According to DFT (r2SCAN), an interstitial O atom near the interface of a HfSiO4 layer on Si(001) (0.5 Å into the Si from interface 2, the lower (001) face of Si against HfSiO4, bonded to 3 Si at charge +2, bonded to 2 Si at charge -2) (remark: one site in one model; shallow levels aren't counted) has a stable charge state throughout the Si band gap of 0.00 e.

According to DFT (r2SCAN), a Si dangling bond (backed by three Si, a centre of the Pb family) with added Cl near the interface of SiO2/Si(110) (0.8 Å into the Si from interface 2) (remark: one site in one model; shallow levels aren't counted; a lower structure may be missing) has a stable charge state throughout the Si band gap of 0.00 e.